CrAsO4 [I41md], (310) surface / r2SCAN+U / surface energy: 1.2 J/m²
L12 ScAl3 [Pm-3m], (111) surface / LDA / surface energy: 1.5 J/m²
BaGe(AsO4)2 [C2/m], (101) surface / r²SCAN / surface energy: 0.7 J/m²
ErZn12 intermetallic [I4/mmm], (100) surface plane / r²SCAN / surface energy: 1.2 J/m²
Ag2HgSiSe4 [I-42m], (103) surface plane / r2SCAN+rVV10 / surface energy: 0.4 J/m²
C2HN7O6 [P2_1/c], (10-1) surface plane / r2SCAN+rVV10 / surface energy: 0.2 J/m²
ZrTi3As2 (zirconium titanium arsenide) [I4mm], (110) surface plane / r²SCAN / surface energy: 1.8 J/m²
Zr2CuGe4 (zirconium copper germanide) [Cmcm], (041) surface plane / r²SCAN / surface energy: 1.4 J/m²
Er3CuGa2Al3 intermetallic [P-62m], (11-20) surface plane / r²SCAN / surface energy: 1.4 J/m²
Mn3InN (manganese indium nitride) [Pm-3m], (111) surface plane / GGA-PBEsol / surface energy: 1.9 J/m²
MgFe2O4 (magnesium iron oxide) [Fd-3m], (311) surface plane / r²SCAN (remark: may be polar) / surface energy: 1.4 J/m²
BiSc(BO3)2 [R-3], (01-12) surface / r2SCAN+rVV10 / surface energy: 1.0 J/m²